near-interface As dangling-bond trap with Al, Ga and In back bonds (one of each) for Al2O3 on As-terminated In0.5Ga0.5As(001), 1.1 Å into the In0.5Ga0.5As from interface 1, the upper As-terminated (001) face of In0.5Ga0.5As against Al2O3, total charge 0, reaction: As-H + H2O → As-OH + H2 | r²SCAN+rVV10 (remark: one path at one site in one model; an end point may not be fully relaxed; may include a change elsewhere in the stack; more than one step, with one saddle converged; not checked against measurements) | relative energy of the transition structure (zero: neutral passivated defect alone + gaseous H<sub>2</sub>O): 1.61 eV